Computed values

Within r2SCAN+rVV10, CF₄ adsorbed at the bare (10-10) facet of GaN (non-dissociative adsorption, θ = 1.01 nm⁻²) (remark: not checked against measurements) is found to have an E_ads (negative for stable adsorption) of -0.32 eV.